Calculated properties

| formula | symmetry | system | method | remark | result |
|---|---|---|---|---|---|
| TiSi2 | Fddd | freestanding 0.62-nm-thick (010)-oriented thin film, a < b < c, 9 atomic layers thick, both surfaces Si-terminated and cut 0.72 Å above the next Ti layer, ordered O adlayer of 4.9 atoms/nm² on the top surface | RPBE on rescaled r2SCAN geometries | this method missed its lab check on elements' work functions | work function Φ averaged over both faces 4.70 eV |
| the reaction MoOF4* → MoOF3* + F* on Mo(110) precovered with 10.7 CO per nm² | - | 1.12 nm² cell | r2SCAN+rVV10//rev-vdW-DF2 | the same calculation in rev-vdW-DF2 missed its lab check on clean surfaces' barriers; it binds differently on the clean surface | difference in gas-referenced transition-state energy between the covered and clean surfaces (covered − clean) 3.03 eV |
| bixbyite In2O3 | - | substitutional Tc impurity at the In site (TcIn), charge +2, spin 1, on the In site with 6 O at a mean 2.19 Å, about C2 symmetry, nucleus: O with 1 Tc at 1.92 Å and 3 In at 2.31 to 2.36 Å, 1.92 Å from the atom with the most spin, mean of 2 alike | HSE06 | - | smallest-magnitude principal value of the ¹⁷O hyperfine tensor 4.10 MHz; intermediate-magnitude principal value of the ¹⁷O hyperfine tensor -5.88 MHz; ¹⁷O principal hyperfine coupling constant (largest in magnitude) -10.4 MHz; core spin-polarisation contribution to A_iso(¹⁷O) 4.74 MHz |
| β-Ga2O3 | C2/m | Hf on Ga's site next to Mg on Ga's site, charge +1, spin 1/2, on the Ga site with 6 O at a mean 2.00 Å and the Ga site with 6 O at a mean 2.00 Å, about C1 symmetry, nucleus: O with 2 Ga at 1.92 to 2.09 Å and 1 Mg at 2.12 Å, with the most spin | r2SCAN on HSE06 geometries | in a test radical the isotropic part was over 25% off the all-electron value | a_iso(¹⁷O) -89.6 MHz; A_dip(¹⁷O) (A∥ = A_iso + 2A_dip) -109 MHz |
| Hf | P63/mmc | Sb on Hf's site | r2SCAN | - | μ(Sb) 0 μB; relaxation volume -2.8 Å³; shortest antimony-hafnium distance 3.12 Å |
| bare W(110) | - | band of the skeletal bend at C bonded to Mo and O (mixed with the skeletal bend at Mo bonded to five C and four W; 4 modes per cell) at the reacting site after the step Mo(CO)6 → Mo(CO)5* + CO*, 1.1 nm² cell | rev-vdW-DF2 | such values missed their lab check in r2SCAN+rVV10; the product may have lower forms | mean harmonic wavenumber weighted by IR intensity 499 cm⁻¹ |
| TaN(001)/m-HfO2(001)/TaN(001) MIM structure | - | O atom (bonded to 4 Hf at 2.12 to 2.21 Å; 2.6 Å from the defect's centre; 4.6 Å into the monoclinic HfO2(001) from the electrode's outer plane) at an O vacancy (2.0 Å into the monoclinic HfO2(001) from the electrode's outer plane) in a stack | LAK ΔSCF on r2SCAN geometries | atoms' shifts narrowly missed their lab check; one small model of the interface; the stack has a lower, rebuilt form; atoms move off their sites; the oxide's binding energies are probably too high | O 1s core-electron binding energy (CEBE) from the Fermi level, with one-line calibration to experiment 532.32 eV |
| 2H-AlN | - | vacancy–Hf defect pair (VN–HfAl), charge 0, spin 1, about Cs symmetry, nucleus: Al with 3 N at 1.90 to 1.92 Å, 2.92 Å from the atom with the most spin, mean of 2 alike | r2SCAN on HSE06 geometries | - | ²⁷Al C_Q 3.80 MHz; net unpaired spin inside the atomic Voronoi polyhedron 0.222 electrons |
| Zn2SnO4 | P4122 | substitutional Cr impurity at the Zn site (CrZn), substitutional site 4a, coordination number 6 with O ligands, mean bond length at the site 2.13 Å | HSE06 | this charge state isn't settled | d_min(Cr–O), q = +3 1.85 Å; magnitude of the Cr displacement from its lattice site for defect charge +3 0.05 Å; d_min(Cr–O), q = +2 1.86 Å; magnitude of the Cr displacement from its lattice site for defect charge +2 0.04 Å; d_min(Cr–O), q = +1 1.98 Å; magnitude of the Cr displacement from its lattice site for defect charge +1 0.09 Å |
| clean m-ZrO2(-111) | - | reaction Sn(NMe2)4 → Sn(NMe2)3* + NMe2* (dissociative adsorption), simulation box cross-sectional area: 1.33 nm2 | RPBE//r2SCAN+rVV10 | r2SCAN+rVV10 missed its lab check on barriers | ΔE‡ relative to the adsorbed reactants 0.51 eV; ΔE‡ relative to separated reactants 0.83 eV; E_a,rev -0.02 eV; overall activation energy (maximum energy increase from any state to any later state) 0.85 eV |
| β-Si3N4(0001) with 6.0 NH2 and 6.0 NH per nm² | - | reaction N-H* + Ni(acac)2 → N-Ni(acac)* + Hacac (first ligand exchange), 1.50 nm² cell | transition-state theory on r2SCAN+rVV10 | this method missed its lab check on barriers; a spin crossing wasn't calculated; the products lie above the transition state | log₁₀ of the first-order rate constant for reaction from the adsorbed state, in s⁻¹, at 100 °C -11.8; log₁₀ of the first-order rate constant for reaction from the adsorbed state, in s⁻¹, at 200 °C -6.6; log₁₀ of the first-order rate constant for reaction from the adsorbed state, in s⁻¹, at 300 °C -3.2; log₁₀ of the first-order rate constant for reaction from the adsorbed state, in s⁻¹, at 400 °C -0.8 |
| Zn_6/NH-TiN(111) (full NH layer on the next N sites) | - | non-reacted adsorption configuration | RPBE | the same calculation in r2SCAN+rVV10 missed its lab check; an idealized termination | relative energy of the upright or heaped isomer with respect to the flat-lying isomer -0.22 eV |